ZnTe, doped with 10^15.8 cm⁻³ Li, grown at 700 °C with anion share 0.3 by VASP (PBEsol) → decimal logarithm of the hole number density per cubic centimetre 17.65, log₁₀ solid solubility (cm⁻³) 20.42, supersaturation (μ − μ_sat) -1.04 eV
aluminum-doped 4H-SiC with a doping concentration of 10^20.5 cm⁻³, grown at 2200 °C, an anion share of 0.9 and a hydrogen pressure of 10^−1 bar by our DFT code (r²SCAN) (remark: hydrogen from H2 or its compound with the anion, whichever gives it the lower chemical potential) → decimal logarithm of the hole number density per cubic centimetre 20.50, acceptor energy level 0.160 eV, supersaturation (μ − μ_sat) -0.138 eV
GaAs grown in a hydrogen ambient (10^−1 bar, 600 °C, anion share 0.2) with Zn at a doping level of 10^16.4 cm⁻³ and given a post-growth anneal at 400 °C by VASP (PBEsol with hybrid band edges) → decimal logarithm of the hole number density per cubic centimetre 16.39, acceptor energy level 0.0223 eV, log₁₀ solid solubility (cm⁻³) 18.92, supersaturation (μ − μ_sat) -0.873 eV
Si, doped with 10^20.2 cm⁻³ B, grown at 1200 °C by VASP (PBEsol with hybrid band edges) → decimal logarithm of the hole number density per cubic centimetre 20.20, log₁₀ solid solubility (cm⁻³) 19.95, supersaturation (μ − μ_sat) 0.148 eV
Si, doped with 10^17.3 cm⁻³ Ga, grown at 800 °C by VASP (PBEsol) → decimal logarithm of the hole number density per cubic centimetre 17.27
WS2 with 25% MoS2, doped with 10^17.5 cm⁻³ P, grown at 1025 °C with anion share 0.4 by VASP (PBEsol with hybrid band edges) → decimal logarithm of the hole number density per cubic centimetre 16.15, acceptor energy level 0.247 eV, supersaturation (μ − μ_sat) -0.402 eV
GaSb grown in a hydrogen ambient (10^−1 bar, 700 °C, anion share 0.8) with Zn at a doping level of 10^17.8 cm⁻³ and given a post-growth anneal at 400 °C by VASP (PBEsol with hybrid band edges) → decimal logarithm of the hole number density per cubic centimetre 18.30, log10 of the compensating charge density in e/cm³ 15.54, log₁₀ solid solubility (cm⁻³) 20.44, supersaturation (μ − μ_sat) -1.03 eV
InSe grown at 325 °C with anion share 1, incorporating 20% GaSe and 10^15 cadmium atoms per cm³ by our DFT code (r²SCAN) → decimal logarithm of the hole number density per cubic centimetre 15.00, acceptor energy level 0.0719 eV, supersaturation (μ − μ_sat) -0.0202 eV
gallium-doped Ge–15% Si alloy grown at 575 °C with a dopant concentration of 10^19.8 cm⁻³ by VASP (PBEsol with hybrid band edges) → decimal logarithm of the hole number density per cubic centimetre 19.80, supersaturation (μ − μ_sat) -0.180 eV
crystal of SnSe grown at anion share 1 and a temperature of 385 °C, with sodium doping of 10^18.83 per cm³ by HSE (33% exact exchange) defect energies in mass action → decimal logarithm of the hole number density per cubic centimetre 18.88, log10 of the compensating charge density in e/cm³ 13.57, log₁₀ solid solubility (cm⁻³) 19.18, supersaturation (μ − μ_sat) -0.0884 eV
crystal of GaP grown at anion share 0 and a temperature of 900 °C, with zinc doping of 10^17 per cm³ by VASP (PBEsol) → decimal logarithm of the hole number density per cubic centimetre 16.98, acceptor energy level 0.0404 eV, log₁₀ solid solubility (cm⁻³) 19.67, supersaturation (μ − μ_sat) -0.958 eV
MoS2 incorporating 50% WS2 and 10^20.7 niobium atoms per cm³, grown at 925 °C with anion share 0.88 under a hydrogen pressure of 10^−3.5 bar and subsequently heat-treated at 425 °C by VASP (PBEsol with hybrid band edges) (remark: hydrogen from H2 or its compound with the anion, whichever gives it the lower chemical potential) → decimal logarithm of the hole number density per cubic centimetre 20.70, log₁₀ solid solubility (cm⁻³) 20.45, supersaturation (μ − μ_sat) 0.197 eV
GaAs incorporating 35% AlAs and 10^18.4 zinc atoms per cm³, grown at 675 °C with anion share 0.6 under a hydrogen pressure of 10^−1 bar and subsequently heat-treated at 400 °C by our DFT code (r²SCAN) → decimal logarithm of the hole number density per cubic centimetre 18.20, acceptor energy level 0.0438 eV, supersaturation (μ − μ_sat) -0.732 eV
InP, doped with 10^18 cm⁻³ Mg, grown at 700 °C with anion share 0.7 by our DFT code (r²SCAN) → decimal logarithm of the hole number density per cubic centimetre 17.92, log10 of the compensating charge density in e/cm³ 13.46, supersaturation (μ − μ_sat) -0.386 eV
B-doped diamond (C) with a dopant concentration of 10^18.5 cm⁻³, annealed at 600 °C after growth at 1000 °C and a hydrogen pressure of 10^−1 bar by VASP (PBEsol) (remark: hydrogen from H2 or its compound with the anion, whichever gives it the lower chemical potential) → decimal logarithm of the hole number density per cubic centimetre 17.19, supersaturation (μ − μ_sat) -0.283 eV
gallium-doped germanium with a dopant concentration of 10^20.47 cm⁻³, grown at 900 °C under a hydrogen partial pressure of 10^0 bar and subsequently annealed at 725 °C by VASP (PBEsol with hybrid band edges) → decimal logarithm of the hole number density per cubic centimetre 20.47, log₁₀ solid solubility (cm⁻³) 20.67